Simulation summary

compound  system  method  remark  result
aqueous Si-N bond scission in Si(NHSiH$_{3}$)$_{2}$F-NHSiH$_{3}$ (a cluster representing silicon nitride) by H$_{3}$PO$_{4}$ in the presence of H$_{3}$O⁺  reactants plus 3 explicit H2O, preformed etchant complex conc. 1 M, associative mechanism  ωB97M-V/C-PCM//B3LYP-D4  this method missed its lab check; the change with temperature is unreliable; ωB97M-V's Si-N barriers are far below those from measured etch rates  common logarithm of the transition-state theory (TST) rate per bond per second with 1 molar pre-associated etchant at 80 °C 7.5; common logarithm of the transition-state theory (TST) rate per bond per second with 1 molar pre-associated etchant at 160 °C 6.8
Si–Si oxidation by HO$_{2}$⁻(aq) in silicon modeled as the SiH$_{2}$(OH)-SiF$_{3}$ cluster  microsolvated by 3 additional H2O, c(etchant) = 1 mol/L, oxidation in multiple steps  ωB97M-V/C-PCM//B3LYP-D4  this method missed its lab check; the change with temperature is unreliable  log10 of the per-bond transition state theory rate in s⁻¹ at 80 °C in 1 M etchant 7.1
Si-O bond breaking by H$_{2}$PO$_{4}$⁻(aq) in SiO$_{2}$ modeled as a Si(OH)$_{3}$-OSiH$_{3}$ cluster  extra explicit waters: 3, etchant: 1 M, mechanism: associative  r2SCAN-D4/SMD//B3LYP-D4  this method missed its lab check; the change with temperature is unreliable  log10 of the per-bond transition state theory rate in s⁻¹ at 80 °C in 1 M etchant 2.5; log10 of the per-bond transition state theory rate in s⁻¹ at 160 °C in 1 M etchant 2.7
Si-O bond breaking by HF$_{2}$⁻ in the water-solvated Si(CH$_{3}$)$_{2}$F-OSiH$_{3}$ cluster model of a low-permittivity organosilicate  extra explicit waters: 3, etchant: 1 M, mechanism: associative  r2SCAN-D4/SMD//B3LYP-D4  this method missed its lab check; the change with temperature is unreliable  log10 of the per-bond transition state theory rate in s⁻¹ at 80 °C in 1 M etchant 2.9
the aqueous cleavage of the Si-F bond of Si(OH)3-F by HO2⁻ (keeping its O-O bond)  3 further explicit waters, etchant at 1 mol/L, associative path  PBE0-D3(BJ)/SMD//B3LYP-D4  this method missed its lab check; the change with temperature is unreliable  log10 of the per-bond transition state theory rate in s⁻¹ at 80 °C in 1 M etchant 7.1
the aqueous cleavage of the Si-H bond of Si(AsH2)(SiH3)(OH)-H (a cluster model of silicon with arsenic) by water  3 further explicit waters, in pure water, associative path  LC-ωPBE-D3(BJ)/SMD//B3LYP-D4  this method missed its lab check; the change with temperature is unreliable  log₁₀(k$_{TST}$/s⁻¹) per bond (pure H₂O, 80 °C) -3.2; log₁₀(k$_{TST}$/s⁻¹) per bond (pure H₂O, 160 °C) -1.8
HF$_{2}$⁻-induced B–O cleavage of the anionic cluster [B(OH)F$_{2}$-OSiH$_{3}$]⁻ (a borosilicate glass model) in water  microsolvated by 3 additional H2O, c(etchant) = 1 mol/L, dissociative path  PBE0-D3(BJ)/SMD//B3LYP-D4  this method missed its lab check; the change with temperature is unreliable; continuum solvation is poor at so high a charge; rough, as its top isn't a saddle  log10 of the per-bond transition state theory rate in s⁻¹ at 80 °C in 1 M etchant -1.4
cleavage of the Si-N bond in Si(NH$_{2}$)$_{2}$F-NHSiH$_{3}$ (a Si3N4 model cluster) by aqueous F⁻  extra explicit waters: 2, etchant: 1 M, mechanism: associative  LC-ωPBE-D3(BJ)/SMD//B3LYP-D4  this method missed its lab check; the change with temperature is unreliable; ωB97M-V's Si-N barriers are far below those from measured etch rates  log10 of the per-bond transition state theory rate in s⁻¹ at 80 °C in 1 M etchant -0.2
Si(OH)F-Si + HF reaction in water (Si–Si cleavage, (100)-like edge of the H-capped Si10 cage)  extra explicit waters: 3, etchant: 1 M, mechanism: associative  ωB97M-V/C-PCM//B3LYP-D4  this method missed its lab check; the change with temperature is unreliable  log10 of the per-bond transition state theory rate in s⁻¹ at 80 °C in 1 M etchant 1.6
the aqueous cleavage of the Ga-O bond of Ga(OH)2(H2O)-OIn(OH)2(H2O) (a cluster model of an oxide of In, Ga, Zn or Sn, such as IGZO or ITO) by HF  3 further explicit waters, etchant at 1 mol/L, a path on which the metal first binds the new group  r2SCAN-D4/SMD//B3LYP-D4  this method missed its lab check; the change with temperature is unreliable; the metal has fewer neighbors than in many solids, so may react far more easily than its film; the metal may hold too few waters; ωB97M-V's barriers on metals are below measured ones; forms with a further bridge, which can be much lower, were left out  log10 of the per-bond transition state theory rate in s⁻¹ at 80 °C in 1 M etchant 8.5
the aqueous cleavage of the Si-O bond of SiH2(OSiH3)-OSiH3 (a cluster model of hydrogen silsesquioxane) by H3PO4  3 further explicit waters, etchant at 1 mol/L, associative path  r2SCAN-D4/SMD//B3LYP-D4  this method missed its lab check; the change with temperature is unreliable  log10 of the per-bond transition state theory rate in s⁻¹ at 80 °C in 1 M etchant 1.9; log10 of the per-bond transition state theory rate in s⁻¹ at 160 °C in 1 M etchant 2.0
aqueous cleavage of the Si-O bond of SiF3-OB(OH)3⁻ (a cluster model of borosilicate glass) by acid hydrolysis with H3O⁺  extra explicit waters: 3, etchant: 1 M, mechanism: associative  PBE0-D3(BJ)/SMD//B3LYP-D4  this method missed its lab check; the change with temperature is unreliable  log10 of the per-bond transition state theory rate in s⁻¹ at 80 °C in 1 M etchant 8.3; log10 of the per-bond transition state theory rate in s⁻¹ at 160 °C in 1 M etchant 7.1